DFT results

[r²SCAN] HfV2N3 (C2/m): density ρ = 8.81 g/cm^3, cohesive energy per atom = 6.51 eV atom⁻¹, Fermi-level density of states = 0.193 per eV per atom
[r2SCAN+D4] rhombohedral Y2Cu2O2(OH)SeS (R-3m, rhombohedral): density ρ = 5.23 g/cm^3, decomposition energy (negative if stable) = 49 meV per atom, Fermi-level density of states = 0.25 per eV per atom
[r²SCAN] trigonal Fe2Al (P-3m1, trigonal): density ρ = 6.26 g/cm^3, cohesive energy per atom = 4.44 eV atom⁻¹, Fermi-level density of states = 0.923 per eV per atom
[r²SCAN] monoclinic Pd5PtSnSi2 (Pm, monoclinic): density ρ = 10.97 g/cm^3, decomposition energy (negative if stable) = 34 meV per atom, cohesive energy per atom = 4.95 eV atom⁻¹, Fermi-level density of states = 0.20 per eV per atom